Calculations on NiAs-type manganese antimonide (P63/mmc) (spin polarisation off) with AM05 (remark: doubtful: it includes the strain energy of another functional's geometry) yield an energy referenced to the solution from a ferromagnetic initial guess of 138.3 meV per Mn atom.
With PW91, we obtain for MnPd2Sb (P4/mmm) (spins alternating (110) planes) (remark: doubtful: it includes the strain energy of another functional's geometry) an energy referenced to the solution from a ferromagnetic initial guess of -106.7 meV per Mn atom.
Calculations on Mn3AlC (manganese aluminum carbide) (Pm-3m) (AFM, alternating (111) planes) with TPSS (remark: doubtful: it includes the strain energy of another functional's geometry) yield an energy referenced to the solution from a ferromagnetic initial guess of 0.28 meV per Mn atom.
Calculations on AlBMn6Sb (P-6) (spin polarisation off) with WC (remark: doubtful: it includes the strain energy of another functional's geometry) yield an energy referenced to the solution from a ferromagnetic initial guess of 209.6 meV per Mn atom.
With r2SCAN meta-GGA, we obtain for CsMn2P2 (I4/mmm) (spins alternating (100) planes) (remark: doubtful: it includes the strain energy of another functional's geometry) an energy referenced to the solution from a ferromagnetic initial guess of -137.5 meV per Mn atom.
With RPBE, we obtain for MnBi (manganese bismuth) (P63/mmc) (spin polarisation off) (remark: doubtful: it includes the strain energy of another functional's geometry) an energy referenced to the solution from a ferromagnetic initial guess of 870.5 meV per Mn atom.
With AM05, we obtain for BaMn2As2 (I4/mmm) (no spin) (remark: doubtful: it includes the strain energy of another functional's geometry) an energy referenced to the solution from a ferromagnetic initial guess of 220.3 meV per Mn atom.
With LDA (VWN)+U, we obtain for Y2Mn2O7 (yttrium manganese oxide) (Fd-3m) (spin polarisation off) (remark: doubtful: it includes the strain energy of another functional's geometry) an energy referenced to the solution from a ferromagnetic initial guess of 2472 meV per Mn atom.
Calculations on ScMnSi (scandium manganese silicide) (P-62m) (spin polarisation off) with DFT (PBE) yield an energy referenced to the solution from a ferromagnetic initial guess of 334.0 meV per Mn atom.
With DFT (PBE), we obtain for K6MnSe4 (potassium manganese selenide) (P63mc) (AFM, alternating (0001) planes) (remark: doubtful: it includes the strain energy of another functional's geometry) an energy referenced to the solution from a ferromagnetic initial guess of -1.99 meV per Mn atom.
Calculations on BaSrMn2O6 (barium strontium manganese oxide) (P-6m2) (spin polarisation off) with HSE06 hybrid DFT (remark: doubtful: it includes the strain energy of another functional's geometry) yield an energy referenced to the solution from a ferromagnetic initial guess of 2772 meV per Mn atom.
Calculations on SrMn2As2 (strontium manganese arsenide) (P-3m1) (AFM, alternating (11-20) planes) with r2SCAN meta-GGA (remark: doubtful: it includes the strain energy of another functional's geometry) yield an energy referenced to the solution from a ferromagnetic initial guess of -718.9 meV per Mn atom.
Calculations on MnSe (manganese selenide) (F-43m) (AFM, alternating (111) planes) with DFT (PBE) (remark: doubtful: it includes the strain energy of another functional's geometry) yield an energy referenced to the solution from a ferromagnetic initial guess of -252.4 meV per Mn atom.
With DFT-LDA, we obtain for cubic GaMn3 (Fm-3m) (AFM, alternating (110) planes) (remark: doubtful: it includes the strain energy of another functional's geometry) an energy referenced to the solution from a ferromagnetic initial guess of -14.52 meV per Mn atom.
Calculations on Lu3Mn3Ga2Si (P-6) (no spin) with PW91 (remark: doubtful: it includes the strain energy of another functional's geometry) yield an energy referenced to the solution from a ferromagnetic initial guess of 367.5 meV per Mn atom.
With PW91, we obtain for ClMn2P (P3m1) (AFM, alternating (11-20) planes) (remark: doubtful: it includes the strain energy of another functional's geometry) an energy referenced to the solution from a ferromagnetic initial guess of 33.71 meV per Mn atom.
Calculations on MgMn6Sn6 intermetallic (P6/mmm) (spin polarisation off) with revPBE (remark: doubtful: it includes the strain energy of another functional's geometry) yield an energy referenced to the solution from a ferromagnetic initial guess of 532.1 meV per Mn atom.
Calculations on alpha-manganese sulfate (AFM, alternating (001) planes) with DFT (PBE) (remark: doubtful: it includes the strain energy of another functional's geometry) yield an energy referenced to the solution from a ferromagnetic initial guess of -17.10 meV per Mn atom.
With MS2, we obtain for Mn6GaSn intermetallic (P-6m2) (AFM, alternating (0001) planes) (remark: doubtful: it includes the strain energy of another functional's geometry) an energy referenced to the solution from a ferromagnetic initial guess of -28.54 meV per Mn atom.
Calculations on Mn2GaAl intermetallic (Pmmm) (AFM, alternating (100) planes) with r2SCAN meta-GGA (remark: doubtful: it includes the strain energy of another functional's geometry) yield an energy referenced to the solution from a ferromagnetic initial guess of 177.8 meV per Mn atom.
Calculations on Mn2Sb (dimanganese antimonide) (P4/nmm) (AFM, alternating (100) planes) with LAK (remark: doubtful: it includes the strain energy of another functional's geometry) yield an energy referenced to the solution from a ferromagnetic initial guess of 461.6 meV per Mn atom.
Calculations on CGe2Mn2Y (P4/mmm) (AFM, alternating (001) planes) with r2SCAN meta-GGA (remark: doubtful: it includes the strain energy of another functional's geometry) yield an energy referenced to the solution from a ferromagnetic initial guess of -2.67 meV per Mn atom.
Calculations on Mn2Sb2Te5 (P-3m1) (AFM, alternating (10-11) planes) with DFT-LDA (remark: doubtful: it includes the strain energy of another functional's geometry) yield an energy referenced to the solution from a ferromagnetic initial guess of -59.68 meV per Mn atom.
With DFT (PBEsol), we obtain for Mn3PtTe4 (manganese platinum telluride) (C2/m) (spin polarisation off) (remark: doubtful) an energy referenced to the solution from a ferromagnetic initial guess of 357.7 meV per Mn atom.
Calculations on Na2Mn2PAs (P4mm) (spins alternating (001) planes) with AM05 (remark: doubtful: it includes the strain energy of another functional's geometry) yield an energy referenced to the solution from a ferromagnetic initial guess of -9.32 meV per Mn atom.
With DFT (PBEsol), we obtain for MnSeO4 (Cmcm) (no spin) (remark: doubtful) an energy referenced to the solution from a ferromagnetic initial guess of -394.8 meV per Mn atom.
With DFT (PBE), we obtain for BaMnF4 (barium manganese fluoride) (Cmc21) (spin polarisation off) an energy referenced to the solution from a ferromagnetic initial guess of 2691 meV per Mn atom.
Calculations on MnSnSe3 (manganese tin selenide) (R3) (AFM, alternating (0001) planes) with DFT (PBEsol) (remark: doubtful: it includes the strain energy of another functional's geometry) yield an energy referenced to the solution from a ferromagnetic initial guess of 55.90 meV per Mn atom.
Calculations on Cd3Mn2Te5 (cadmium manganese telluride) (R-3m) (spin polarisation off) with DFT (PBE) (remark: doubtful: it includes the strain energy of another functional's geometry) yield an energy referenced to the solution from a ferromagnetic initial guess of 1579 meV per Mn atom.
Calculations on CdMn2O3 (cadmium manganese oxide) (C2/m) (spin polarisation off) with AM05 (remark: doubtful: it includes the strain energy of another functional's geometry) yield an energy referenced to the solution from a ferromagnetic initial guess of 443.5 meV per Mn atom.
Calculations on Mn2SSe (R-3m) (spins alternating (10-10) planes) with r2SCAN meta-GGA (remark: doubtful: it includes the strain energy of another functional's geometry) yield an energy referenced to the solution from a ferromagnetic initial guess of -48.73 meV per Mn atom.
With DFT (PBE), we obtain for CsRbMnCl4 (cesium rubidium manganese chloride) (I4mm) (spin polarisation off) an energy referenced to the solution from a ferromagnetic initial guess of 2796 meV per Mn atom.